Computed values

orthorhombic ordered ZrHf2Se0.5S0.5 (Amm2) was studied in LDA, where its density of states within about 0.4 eV of the Fermi level equals 0.642 states/eV per atom.
Ag2AuVS4 (I-42m) was studied in MACE-MPA-0 (machine-learned potential), where its volume equals 22.7 Å³/atom.
Within r2SCAN, the (100) orthorhombic CuPt2 surface (Cmcm) (film thickness 3.8 Å) is found to have a work function of 5.19 eV.
Substitutional chlorine on the oxygen site (3-fold site) in monoclinic SnCoNa2O4 (P2/m) (1 of 16 replaced) was studied in r2SCAN+rVV10 (remark: doubtful: it includes the strain energy of another functional's geometry), where its substitution energy equals 2.80 eV.